Calculated properties

## R8 Si in R-3, +0.5% uniaxial strain along [0001]
PET-OMAD-S (machine-learned potential) results
remark: without LO-TO splitting
highest phonon wavenumber at q = 0 (without LO–TO splitting): 484 cm^-1
measured: unstrained Si (Fd-3m): highest zone-centre phonon = 520 cm⁻¹ (Raman scattering)

## SnCdS2 in P4mm
LDA results
remark: doubtful
DOS near E_F (about ±0.2 eV): 0.151 states/eV per atom

## CuPdNiSn in F-43m, cubic
PET-OMat-S (machine-learned potential) results
elastic tensor component C11: 132.5 GPa
elastic tensor component C12: 147.6 GPa
elastic tensor component C44: 61.30 GPa

## Fe5Co3Pt2 in P4/mmm, tetragonal, biaxially strained by -2% in the (001) plane
PW91 results
net magnetization: 1.96 Bohr magnetons per atom

## Co2GeSi in P21, monoclinic, uniaxial strain ∥ [001]: +1.2%
PET-MAD-S 1.6+D3(BJ) (machine-learned potential) results
remark: without LO-TO splitting
highest phonon wavenumber at q = 0 (without LO–TO splitting): 430 cm^-1

## TiTaRu2 in Fm-3m, cubic
GGA-PBE results
mean atomic volume: 15.3 Å3/atom

## SbBN2 in P-3m1, trigonal
rev-vdW-DF2 results
formation energy: 0.39 eV/atom

## Sn3Ge3Si4 in Imm2, orthorhombic, biaxially strained by -0.75% in the (001) plane
GGA-PBEsol results
mean atomic volume: 25.0 Å3/atom

## PdIn in Pm-3m, cubic, uniaxial strain ∥ [110]: -3%
MACE-MPA-0 (machine-learned potential) results
mean atomic volume: 17.7 Å3/atom

## BaSrAu10 in P6/mmm, hexagonal, uniaxial strain ∥ [0001]: +0.8%
GGA-PBEsol results
mean atomic volume: 21.1 Å3/atom

## ZrNbO4 in R-3m, rhombohedral, uniaxial strain ∥ [11-20]: -2.25%
LDA results
DOS near E_F (about ±0.2 eV): 0.901 states/eV per atom

## Ga7P4As2Sb in Cm, monoclinic
GFN1-xTB (tight binding) results
remark: without LO-TO splitting
highest phonon wavenumber at q = 0 (without LO–TO splitting): 329 cm^-1

## AgO in P42/mmc, tetragonal, biaxially strained by +0.8% in the (001) plane
GGA-PBEsol results
length of lattice vector a: 3.252 Å
c-axis lattice parameter: 5.432 Å
ρ_calc: 7.159 g/cm³
average nearest-neighbor distance: 2.119 Å
smallest first-neighbour distance of oxygen: 2.119 Å
largest O–ligand distance in the first coordination shell: 2.119 Å
measured: unstrained AgO (P21/c): density = 7.5 g/cm³ (298 K)

## HfTiO4 in P4/nbm, tetragonal
GGA-PBEsol results
remark: doubtful
hole effective mass (harmonic mean over directions): 2.561 m₀

## Nb2TaN3 in P-6m2, on the lattice of Nb2VN3
r²SCAN results
DOS near E_F (about ±0.4 eV): 0.102 states/eV per atom

## MoO2Se in P4/mmm, tetragonal, P = 5 GPa
revPBE results
remark: doubtful
DOS near E_F (about ±0.2 eV): 0.182 states/eV per atom
avg. Fermi velocity v_F: 4.699 10⁵ m/s

## YLuO3 in P-3m1, trigonal
GGA-PBEsol results
theoretical energy band gap: 3.94 eV

## LaScNiO4 in I4mm, at 6 GPa
GGA-PBEsol results
net magnetization: 0.05 Bohr magnetons per atom

## CdGa2O4 spinel
GGA-PBE results
remark: without LO-TO splitting
highest phonon wavenumber at q = 0 (without LO–TO splitting): 669 cm^-1

## Sc2InN3 in C2/m, +2.4% biaxial strain in the (001) plane
GLLB-SC results
theoretical lowest direct band-gap energy E_dir: 2.633 eV

## Zn2NCl in P3m1, trigonal
PBE+D3(BJ) results
remark: doubtful
polycrystalline shear modulus in the Voigt-Reuss-Hill approximation: 16.66 GPa
modulus of elasticity (Hill average): 44.84 GPa
elastic tensor component C11: 128.6 GPa
elastic tensor component C12: 71.37 GPa
elastic tensor component C13: 12.94 GPa
elastic tensor component C33: 53.81 GPa

## Mn2Ni4ZnGe in C2/m, monoclinic, uniaxial strain ∥ [001]: -1.2%
GGA-PBEsol results
net magnetization: 1.00 Bohr magnetons per atom

## WAlN2 in P3m1, trigonal
GGA-PBE results
DOS near E_F (about ±0.2 eV): 0.684 states/eV per atom
avg. Fermi velocity v_F: 2.367 10⁵ m/s

## BaSrFeH6 in F-43m, cubic
SevenNet-0 (machine-learned potential) results
remark: without LO-TO splitting
highest phonon wavenumber at q = 0 (without LO–TO splitting): 1662 cm^-1